NaSbO3 (Cmcm, No. 63), uniaxially strained by -2% along [010] | SevenNet-l3i5 (machine-learned potential) | strain energy 3.614 meV/atom | uniaxial stress (+ tensile, − compressive) -4.936 GPa
LaNiO3 (R-3c), +2.4% uniaxial strain along [1-100] | r²SCAN+SOC | strain energy 2.851 meV/atom | uniaxial stress (+ tensile, − compressive) 4.183 GPa
CHN5O3 (Cc, No. 9), -2.4% [001] uniaxial strain, lateral dimensions fixed | rVV10 | strain energy 0.596 meV/atom | uniaxial stress (+ tensile, − compressive) -0.763 GPa
Ta5Mn (Cmmm, No. 65), -3% isotropic strain within the (001) plane | SevenNet-l3i5 (machine-learned potential) | strain energy 15.35 meV/atom | average in-plane stress (tensile positive) -4.523 GPa
Zr6N (P-31m, No. 162), uniaxially strained by -1% along [11-20] | SevenNet-0 (machine-learned potential) | strain energy 0.192 meV/atom | uniaxial stress (+ tensile, − compressive) -0.288 GPa
SrAuIn (Pnma, No. 62), +2.25% isotropic strain within the (001) plane | PET-OMat-S (machine-learned potential) | strain energy 3.269 meV/atom | average in-plane stress (tensile positive) 0.763 GPa
MnCo3Pd (Imm2, No. 44), -2.4% isotropic strain within the (010) plane | MACE-MPA-0 (machine-learned potential) | strain energy 3.970 meV/atom | average in-plane stress (tensile positive) -2.612 GPa
HfPdFeGa (I-4m2, No. 119), [001]–[110] shear strain: +3.6% | PET-OMat-S (machine-learned potential) | strain energy 3.979 meV/atom | τ_shear 2.322 GPa
Rh2RuAl4 (R3m), +2% biaxial strain in the (0001) plane | r²SCAN | strain energy 10.91 meV/atom | average in-plane stress (tensile positive) 5.824 GPa
CuAlSiTe4 (I-4, No. 82), -1% isotropic strain within the (001) plane | GGA-PBEsol | strain energy 0.711 meV/atom | average in-plane stress (tensile positive) -0.413 GPa
La2Pd2Ag (Cmmm, No. 65), -2% isotropic strain within the (001) plane | CHGNet 0.3.0 (machine-learned potential) | strain energy 4.143 meV/atom | average in-plane stress (tensile positive) -1.387 GPa
Ru2NiAl3 (P4/mmm, No. 123), uniaxially strained by -1.6% along [001] | MACE-MPA-0 (machine-learned potential) | strain energy 3.272 meV/atom | uniaxial stress (+ tensile, − compressive) -5.128 GPa